First-principles data

DFT (r2SCAN) gives a Zn atom (bonded to 4 O; 1.98 Å from the defect) at an O vacancy (charge +2; the missing O was bonded to 1 Ga and 2 Zn; nearest metals Zn at 2.0 Å, Zn at 2.0 Å, Ga at 2.6 Å, Ga at 2.9 Å and In at 3.7 Å) in amorphous InGaZnO₄ (a-InGaZnO₄) (remark: such values missed their lab check; a learned potential made the glass; includes a lasting rearrangement of the glass) a ⁶⁷Zn NQCC (C_Q) of 28.3 MHz and an electric field gradient asymmetry parameter of 0.39.